Within Kwant, on bands from HSE06 with spin-orbit coupling, Ag2MgSiSe4 (I-4) (donors: 10, acceptors: 10, bias: 0.3) is found to have a tunnel current density J_tun at a reverse voltage of 0.3 V of 3.1 log₁₀ of A/cm², a zero-bias specific tunnel resistance of -1.9 log₁₀ of Ω cm² and a tunnel diode peak current density J_P of 0.1 log₁₀ of A/cm².

Within Kwant, on bands from HSE06 with spin-orbit coupling, rhombohedral In2SeS (R3m, #160) (donors: 5, acceptors: 5, bias: 0.3) is found to have a tunnel current density J_tun at a reverse voltage of 0.3 V of 4.8 log₁₀ of A/cm², a zero-bias specific tunnel resistance of -4.6 log₁₀ of Ω cm² and a tunnel diode peak current density J_P of 3 log₁₀ of A/cm².